LiCoAs (P4/nmm, No. 129) by r2SCAN → theoretical density 5.56 g/cm³, DOS at E<sub>F</sub> 0.62 per eV per atom
Li<sub>6</sub>PdBr<sub>8</sub> (I4/mmm, No. 139), spin-unpolarized by r2SCAN+rVV10 → theoretical density 4.07 g/cm³, cohesive energy 3.18 eV atom⁻¹
Ni2Ge (Pnma), no spin by r2SCAN → theoretical density 9.10 g/cm³, cohesive energy 4.65 eV atom⁻¹, DOS at E<sub>F</sub> 0.507 per eV per atom
PBr<sub>7</sub>Cl<sub>10</sub> (R3, No. 146) by r2SCAN+D3 → theoretical density 2.93 g/cm³
MnTl2SnPo4 (I-42m) by r2SCAN+rVV10 → theoretical density 8.72 g/cm³, formation energy ΔE<sub>cp</sub> relative to the most competing phases -7 meV per atom, cohesive energy 2.91 eV atom⁻¹
BaS4O13 (C2/c) by r2SCAN → theoretical density 2.99 g/cm³, formation energy ΔE<sub>cp</sub> relative to the most competing phases -40 meV per atom, cohesive energy 4.43 eV atom⁻¹
TiTaO4 (C2/m) by r2SCAN+U → theoretical density 7.05 g/cm³, formation energy ΔE<sub>cp</sub> relative to the most competing phases 38 meV per atom
Na<sub>5</sub>Mn<sub>24</sub>O<sub>48</sub> (P4/m, No. 83) by r2SCAN → theoretical density 4.51 g/cm³, formation energy ΔE<sub>cp</sub> relative to the most competing phases 9 meV per atom, cohesive energy 4.90 eV atom⁻¹, DOS at E<sub>F</sub> 0.16 per eV per atom